First-principles data

Task: estimate the DFT-r2SCAN result for Cd on Al's site in Al8SbAs7 (F-43m) (an ordered alloy, on the 16e site with 3 As + 1 Sb neighbours at a mean 2.49 Å).
Answer: cadmium Bader net charge at a total defect charge of -1 0.46 e

Q: What does r2SCAN+rVV10 give for a top Cd atom (originally bonded to 7 F) carrying 2 I (the surface has 2 F fewer) on (111) CdF$_2$ surface (A = 1.50 nm² per surface cell) (remark: a state may be metastable)?
A: The QTAIM charge of the Cd atom is 1.35 e, the total ligand charge by Bader partitioning is -0.80 e, the outward displacement of the Cd atom is 0.06 Å, the bond length from the Cd atom to its nearest bonded surface atom is 2.29 Å and the no. of Cd-surface bonds left is 5.